PBE+U gives Gd4IrGa12 intermetallic (Im-3m) a largest spin moment on one atom of 6.930 μB.
r2SCAN meta-GGA predicts that SrMnGa4O8 (Imm2) has a largest spin moment on one atom of 4.590 μB.
HSEsol gives the copper fluoride Cu2F3 (R-3c) (on the lattice of Ag2F3) a largest spin moment on one atom of 0.423 μB.
DFT (PBE) gives the cadmium manganese tin oxide CdMn2SnO6 (R3) a largest spin moment on one atom of 3.925 μB.